| Formula | Space group | Method | Remark | Result |
|---|---|---|---|---|
| W(110) bonded to Mg-terminated cubic perovskite-structured KMgF3(001) | - | r2SCAN+rVV10 | - | spacing 2.42 Å |
| NaCl-type TbAs(100)/tetragonal BaSrTi2O6(110) [perovskite (100)] interface | - | r2SCAN+rVV10 | - | shortest distance across 2.41 Å; interface dipole -0.207 eV |
| rhombohedral RbYS2(10-14)/Nowotny–Juza LiZnP(110) interface | - | r2SCAN+rVV10 | - | work of separation 0.748 J/m²; shortest distance across 2.37 Å; interface dipole -0.919 eV |
| R-3m RbNdO2(10-14) on I-42d CuGaS2(110) | - | r2SCAN+rVV10 with HSE06 band edges | 4f levels left out | valence offset (film less substrate) -0.636 eV; conduction offset (film less substrate) 1.97 eV |
| tetragonal MnIr(110)/rhombohedral CrGeTe3(0001) interface | - | r2SCAN+rVV10 | this method failed a lab check: work of separation | work of separation 1.92 J/m² |
| monoclinic CuNbO3(110)/cubic CdTe(100) interface | - | r2SCAN+rVV10 | - | work of separation 0.661 J/m²; shortest distance across 2.33 Å; interface dipole 0.406 eV |
| PdSe2/WTeS vdW heterojunction | - | r2SCAN+rVV10 with HSE06 band edges | - | electron barrier from the lower sheet into the upper 0.655 eV |
| anti-ThCr2Si2-type Gd2BiO2(101)/cubic Y2O3(110) interface | - | r2SCAN+rVV10 | - | shortest distance across 2.15 Å; interface dipole 0.292 eV |
| BaSi on SiGe(110) | - | DFT (r2SCAN) | - | interface energy 0.410 J/m² |
| InAs0.9375P0.0625/GaAs0.4375Sb0.5625 heterojunction, (001) orientation, at the in-plane lattice constant of InAs0.25P0.75 | - | HSE06 with spin–orbit coupling | - | electron barrier from the first layer into the second 0.583 eV; hole barrier from the first layer into the second -0.341 eV; computed first layer's gap 0.381 eV; computed second layer's gap 0.623 eV |
| tetragonal CaNi4P3 | #123 | DFT (r2SCAN) | - | density 5.80 g/cm³; energy above competing phases 26 meV/atom; cohesive energy 4.61 eV/atom; states at Fermi level 0.59 per eV per atom |
| face-centered cubic Al(111)/hexagonal CaAgAs(10-10) interface | - | r2SCAN+rVV10 | - | shortest distance across 2.54 Å; interface dipole 0.406 eV |